Calculated properties

V_Si near the interface of SiO<sub>2</sub> on strain-relaxed Si<sub>0.75</sub>Ge<sub>0.25</sub>(001), 3.8 Å from interface 1 on the Si<sub>0.75</sub>Ge<sub>0.25</sub> side, at a site with 1 Ge and 3 Si nearest neighbours
functional: r²SCAN
remark: one site in one model; one charge is only metastable; includes a wider rearrangement of the stack; the defect moves or rebonds away from this site; not converged with the cell's size; the same calculation in HSE06 missed its lab check
defect transition level (0/-1) above E<sub>V</sub> of Si<sub>0.75</sub>Ge<sub>0.25</sub>: 0.85 eV